Simulation summary

scandium trialuminide (#221), H atoms randomly occupying interstitial sites, 2.9 per 100 lattice sites, begun on the site that a DFT search chose
functional: LDA on PBEsol geometries
remark: the interstitials may not be on their most stable site
change in energy per interstitial (if begun instead on the site that a learned potential chose): 0.07 eV

nickel monoaluminide (#221), C atoms randomly occupying interstitial sites, 2.8 per 100 lattice sites, begun on the site that a learned potential chose
functional: r2SCAN on PBEsol geometries
remark: the interstitials may not be on their most stable site; many interstitials left their starting site
change in energy per interstitial (if begun instead on the site that a DFT search chose): 0.02 eV